r²SCAN molecular dynamics predicts that the recoil ejection of Mo from the surface of pristine Mo(100) after an uptake of 1.3 S atoms nm⁻² (kick along the outward normal to the Mo atom, which has 9 Mo-Mo and 1 Mo-S bonds to the surface and lies 1.42 Å below the highest atom, 0.79 nm² cell at 0 K, one trajectory after a recoil of 7.485 eV) has a restoring force on Mo at 160.99 fs of 0.64 eV/Å and a restoring force on Mo at 207.7 fs of 0.38 eV/Å.